Calculated properties

1. ordered Sn0.5Ge0.5PbSeS [Pm]: AM05 (remark: doubtful: it includes the strain energy of another functional's geometry) mixing energy relative to SnGe3Se2S2 and SnPb3Se2S2 in the Pm structure -5.657 meV atom⁻¹